Within HSE, a neutral vacancy on the N sublattice in Mn7InN2 (#123) (supercell of 40 atoms) is found to have a density of states within about 0.4 eV of the Fermi energy of 0.344 states/eV per atom, a DOS spin polarization near EF of -49.84 %, a total spin moment ms of the cell of 105.3 μ_B and a largest single-site spin moment (m_max) of 4.010 μ_B.